First-principles data

Formula & Symmetry & Case & Theory & Remark & Result \\
\hline
copper (Cu) & Fm-3m & Mg_Cu–F_Cu defect pair, supercell size: 108 sites & RPBE on rescaled r2SCAN geometries & the same calculation in r2SCAN missed its lab check on indium's pairs in Cu and Ag & binding energy of the lowest-energy configuration found (positive = attractive) 0.714 eV \\
*CH2OH → *HCHO + *H on RuAl(100) (Al-terminated) & - & - & rev-vdW-DF2 & - & breaking O-H bond distance at the TS 1.29 Å; modulus of the imaginary harmonic frequency of the transition structure on a rigid slab 1209 1/cm; net Bader charge of the adsorbate at the transition state -1.33 e; ZPVE correction to the forward barrier height -0.15 eV \\